DFT results

Within PBEsol, ordered Hf0.5Zr0.5S2 in Pc is found to have a density ρ of 5.714 g/cc, a mean nearest-neighbour (NN) spacing of 2.511 angstrom, a lattice parameter a of 5.995 angstrom, a unit-cell edge length b of 6.349 angstrom, a unit-cell parameter c of 6.077 angstrom and a cell angle beta (conventional cell) of 90.32 degrees.

Within PBEsol, Ag1 As1 Br2 Sn2 in P-6m2 is found to have a density ρ of 6.122 g/cc, a mean nearest-neighbour (NN) spacing of 2.870 angstrom, a lattice parameter a of 3.972 angstrom, a unit-cell parameter c of 11.51 angstrom and an Ag-site bond length averaged over the 6 nearest neighbours of 2.871 angstrom.

ordered Zr0.5Ti0.5Si in Pmmn was studied in PBEsol, where its density ρ equals 5.008 g/cc, its mean nearest-neighbour (NN) spacing equals 2.604 angstrom, its lattice parameter a equals 3.669 angstrom, its unit-cell edge length b equals 7.447 angstrom, its unit-cell parameter c equals 4.740 angstrom and its Si-site bond length averaged over the 8 nearest neighbours equals 2.663 angstrom.

Within rVV10, Ge1 S2 Sc2 Te2 in R3m is found to have a density ρ of 4.350 g/cc, a mean nearest-neighbour (NN) spacing of 2.696 angstrom, a lattice parameter a of 3.953 angstrom, a unit-cell parameter c of 40.78 angstrom and a Sc-site bond length averaged over the 6 nearest neighbours of 2.859 angstrom.

Ca1 O3 Zn2 in P3m1 was studied in PBE, where its density ρ equals 4.278 g/cc, its mean nearest-neighbour (NN) spacing equals 2.030 angstrom, its lattice parameter a equals 3.451 angstrom, its unit-cell parameter c equals 16.47 angstrom and its Ca-site bond length averaged over the 4 nearest neighbours equals 2.193 angstrom.

Experimentally, VH2 (Fm-3m) has a density of 4.55 g/cm³ and a = 4.27 Å (γ, fcc). gamma-VH2 in Fm-3m was studied in PBEsol, where its density ρ equals 4.875 g/cc, its mean nearest-neighbour (NN) spacing equals 1.803 angstrom, its lattice parameter a equals 4.163 angstrom and its V-site bond length averaged over the 8 nearest neighbours equals 1.803 angstrom.

Within PBEsol, O3 Sn1 Zr1 in P4mm is found to have a density ρ of 6.021 g/cc, a mean nearest-neighbour (NN) spacing of 2.093 angstrom, a lattice parameter a of 4.061 angstrom, a unit-cell parameter c of 4.314 angstrom and a minimum nearest-neighbour distance for Sn of 2.430 angstrom.

Within PBE+D3(BJ), NbVW2S4Se4 in P-6m2 is found to have a density ρ of 7.089 g/cc, a mean nearest-neighbour (NN) spacing of 2.473 angstrom, a lattice parameter a of 3.255 angstrom, a unit-cell parameter c of 24.40 angstrom and a V-site bond length averaged over the 6 nearest neighbours of 2.373 angstrom.